{"compound": "In2Te2Se", "space_group": "I41md", "method": "r²SCAN+rVV10", "formation enthalpy [eV per atom]": -0.42}
{"compound": "InAsO₄·H₂O", "space_group": "P-1", "method": "r²SCAN", "formation enthalpy [eV per atom]": -1.42}
{"compound": "BaH₈Mg₂Os", "space_group": "P4₂/mmc", "method": "r²SCAN", "formation enthalpy [eV per atom]": -0.51}
{"compound": "NaGaTe2", "space_group": "I4/mcm", "method": "r²SCAN+rVV10", "formation enthalpy [eV per atom]": -0.71}
{"compound": "FeO₆Sb₂", "space_group": "P4₂/mnm", "method": "r²SCAN", "formation enthalpy [eV per atom]": -1.55}
{"compound": "titanium niobate", "space_group": "Cm", "method": "r²SCAN", "formation enthalpy [eV per atom]": -3.00}
{"compound": "diarsenic pentasulfide", "space_group": "C2/c", "method": "r²SCAN+rVV10", "formation enthalpy [eV per atom]": -0.06, "experiment": "As2S5 (phase not stated): formation enthalpy -146 kJ/mol, or -0.216 eV/atom (298 K)"}
{"compound": "La6UO12", "space_group": "R-3", "method": "r²SCAN", "formation enthalpy [eV per atom]": -3.73}
{"compound": "RbSe₂Tb", "space_group": "R-3m", "method": "r²SCAN+rVV10", "formation enthalpy [eV per atom]": -2.04}
{"compound": "TaNiAs", "space_group": "Pnma", "method": "r²SCAN", "formation enthalpy [eV per atom]": -0.45}
{"compound": "AsO₈Sc₂V", "space_group": "I-4m2", "method": "r²SCAN", "formation enthalpy [eV per atom]": -2.80}
{"compound": "CdO₅Se₂", "space_group": "C2/c", "method": "r²SCAN", "formation enthalpy [eV per atom]": -0.97, "experiment": "CdO5Se2 (phase not stated): formation enthalpy -827.7 kJ/mol (298 K, approximate, derived from dissolution enthalpy, acid solution calorimetry)"}
{"compound": "CuV3O8", "space_group": "P-1", "method": "r²SCAN", "formation enthalpy [eV per atom]": -2.23}
{"compound": "HgMg₂Se₃", "space_group": "Cc", "method": "r²SCAN+rVV10", "formation enthalpy [eV per atom]": -1.03}
{"compound": "lutetium orthoaluminate", "space_group": "R-3c", "method": "r²SCAN", "formation enthalpy [eV per atom]": -3.55}
{"compound": "Eu2MnSi2O7", "space_group": "P-421m", "method": "r²SCAN+U", "formation enthalpy [eV per atom]": -3.09}
{"compound": "Ba2Ho(BO3)2Cl", "space_group": "P21/m", "method": "r²SCAN", "formation enthalpy [eV per atom]": -3.21}
{"compound": "HgO₃V", "space_group": "P-1", "method": "r²SCAN+rVV10", "formation enthalpy [eV per atom]": -1.91}
{"compound": "La5Mo4O16", "space_group": "P1", "method": "r²SCAN+U", "formation enthalpy [eV per atom]": -2.99}
{"compound": "O₁₁Sr₄Zr₄", "space_group": "P1", "method": "r²SCAN", "formation enthalpy [eV per atom]": -3.41}
{"compound": "CrMoO₄", "space_group": "Cmmm", "method": "r²SCAN+U", "formation enthalpy [eV per atom]": -2.16}
{"compound": "thallium(I) orthovanadate", "space_group": "Imm2", "method": "r²SCAN", "formation enthalpy [eV per atom]": -1.68}
{"compound": "6H-CdI2", "space_group": "P3m1", "method": "r²SCAN+rVV10", "formation enthalpy [eV per atom]": -0.71, "experiment": "CdI2 (CdI2 type, P-3m1): formation enthalpy -203 kJ/mol"}
{"compound": "Mg₆O₈Pd", "space_group": "Fm-3m", "method": "r²SCAN", "formation enthalpy [eV per atom]": -2.51}